DFT results

Mg12S10TeSe (space group C2, No. 5)
functional: PBEsol0
remark: doubtful: it includes the strain energy of another functional's geometry
enthalpy of mixing ΔH_mix from the C222 end members Mg6S5Se and Mg6S5Te: 0.990 meV per atom